First-principles data

A C atom (bonded to H and 3 F) of intact adsorbed CHF3 on amorphous HfO2 with a surface fluorine density of 6.7 nm⁻² (θ = 0.84 nm⁻²) was studied in r²SCAN on r²SCAN+rVV10 geometries (remark: one small patch, and a learned potential made the glass; the surface is metastable, as it has a lower form; less sure, as electrons probably drifted into a level that the hole pulls down), where its Bader charge of C (with the core hole, counting its charge) equals 0.88 e and its adsorbate's gain of Bader electrons with the core hole (which overstates the charge transfer) equals 0.12.
Within rev-vdW-DF2, the reaction PH2* → PH* + H* on Pt(111) (remark: this method missed its lab check) is found to have an activation barrier from the adsorbed reactant of 0.20 eV.